Calculated properties

According to r²SCAN+rVV10, ZrPdIn (space group P-62m, no. 189) has a formation energy per atom of -0.7 eV atom⁻¹.